- trigonal intermetallic Sr3Ca2Mg4 (space group P-3m1): DFT-r2SCAN d ln μ/d ln V of the magnetic moment μ -1.96, K 20.4 GPa
- tetragonal intermetallic Mg5Pt4In (space group P4/mmm): DFT-r2SCAN average Mg Bader charge 1.61 e, average Pt Bader charge -1.76 e, average In Bader charge -0.97 e
- cubic intermetallic ZrCuAgZn (space group F-43m): DFT-r2SCAN occupation n_4d per Zr atom 3.6, band center ε_4d − EF of occupied Zr states -2.11 eV, occupation n_3d per Cu atom 9.7, band center ε_3d − EF of occupied Cu states -3.11 eV, occupation n_4d per Ag atom 9.7, band center ε_4d − EF of occupied Ag states -5.60 eV
- orthorhombic yttrium bismuth telluride Y3BiTe (space group Pnma): r2SCAN+rVV10 nearest-neighbour bond length d(Y–Te) 3.03 angstrom, nearest-neighbour bond length d(Y–Bi) 3.07 angstrom